Calculated properties

1. rubidium triiodide (RbI$_3$) (space group Pnma, #62): r2SCAN+rVV10 shifted to the HSE06 gap static refractive index n(0) 2.33, high-frequency relative permittivity 5.45, index of refraction at 589 nm 2.69, birefringence in the long-wavelength limit 0.870, birefringence Δn at 589 nm 1.355, energy at which direct absorption first reaches 1 per micrometre 2.69 eV
2. Li2Sc2Pd2PbSn (space group P-4m2): r2SCAN shifted to the HSE06 gap + SOC static refractive index n(0) 4.49, high-frequency relative permittivity 20.1, index of refraction at 589 nm 4.57, birefringence in the long-wavelength limit 0.009, birefringence Δn at 589 nm 0.032, energy at which direct absorption first reaches 1 per micrometre 0.97 eV
3. CaFe$_2$(PO$_4$)$_2$(OH) (space group Pbam, #55): r2SCAN+U shifted to the HSE06 gap static refractive index n(0) 1.82, high-frequency relative permittivity 3.32, index of refraction at 589 nm 1.90, birefringence in the long-wavelength limit 0.033, birefringence Δn at 589 nm 0.096, energy at which direct absorption first reaches 1 per micrometre 2.59 eV
4. UVF$_6$ (space group Fm-3m, #225): r2SCAN+U shifted to the HSE06 gap static refractive index n(0) 1.59, high-frequency relative permittivity 2.54, index of refraction at 589 nm 2.54, energy at which direct absorption first reaches 1 per micrometre 2.09 eV, theoretical absorption onset relative to the band gap 0.02 eV, energy at which direct absorption first reaches 10 per micrometre 2.13 eV
5. GdSeCl (space group Pmmn, #59): r2SCAN+rVV10 shifted to the HSE06 gap static refractive index n(0) 2.20, high-frequency relative permittivity 4.85, index of refraction at 589 nm 2.32, birefringence in the long-wavelength limit 0.248, birefringence Δn at 589 nm 0.328, reciprocal dispersive power 13
6. Co$_2$CrTi$_3$(PO$_4$)$_6$ (space group R3, #146): r2SCAN+U shifted to the HSE06 gap static refractive index n(0) 1.89, high-frequency relative permittivity 3.56, index of refraction at 589 nm 1.78, birefringence in the long-wavelength limit 0.204, birefringence Δn at 589 nm 0.186, energy at which direct absorption first reaches 1 per micrometre 1.46 eV
7. Ba$_2$RhO$_5$ (space group Pnma, #62): r2SCAN shifted to the HSE06 gap static refractive index n(0) 2.75, high-frequency relative permittivity 7.55, index of refraction at 589 nm 3.73, birefringence in the long-wavelength limit 0.097, birefringence Δn at 589 nm 0.684, energy at which direct absorption first reaches 1 per micrometre 1.71 eV
8. Fr$_2$MoF$_5$ (space group P4/mmm, #123): r2SCAN+U shifted to the HSE06 gap static refractive index n(0) 1.56, high-frequency relative permittivity 2.43, index of refraction at 589 nm 1.57, birefringence in the long-wavelength limit 0.006, birefringence Δn at 589 nm 0.005, reciprocal dispersive power 55
9. SrMg$_{30}$MnO$_{32}$ (space group P4/mmm, #123): r2SCAN+U shifted to the HSE06 gap static refractive index n(0) 1.71, high-frequency relative permittivity 2.94, index of refraction at 589 nm 1.73, birefringence in the long-wavelength limit 0.001, birefringence Δn at 589 nm 0.001, reciprocal dispersive power 60
10. K2NpTaO6 (space group Fm-3m): r2SCAN shifted to the HSE06 gap static refractive index n(0) 2.07, high-frequency relative permittivity 4.30, index of refraction at 589 nm 2.14, energy at which direct absorption first reaches 1 per micrometre 3.15 eV, theoretical absorption onset relative to the band gap 0.49 eV, energy at which direct absorption first reaches 10 per micrometre 3.34 eV
11. CaTcF$_6$ (space group R-3, #148): r2SCAN shifted to the HSE06 gap static refractive index n(0) 1.50, high-frequency relative permittivity 2.24, index of refraction at 589 nm 1.51, birefringence in the long-wavelength limit 0.008, birefringence Δn at 589 nm 0.008, reciprocal dispersive power 57
12. K$_3$TaPo$_4$ (space group I-43m, #217): r2SCAN shifted to the HSE06 gap + SOC static refractive index n(0) 2.67, high-frequency relative permittivity 7.10, index of refraction at 589 nm 2.90, energy at which direct absorption first reaches 1 per micrometre 1.07 eV, theoretical absorption onset relative to the band gap 0.00 eV, energy at which direct absorption first reaches 10 per micrometre 1.87 eV